First-principles data

[r²SCAN with the gap of HSE06, with independent particles] CaSnO3 (space group I4/mcm): maximum principal index of refraction at λ = 450 nm = 1.98
[r²SCAN with the gap of HSE06, with independent particles] cubic potassium metatantalate: maximum principal index of refraction at λ = 450 nm = 2.24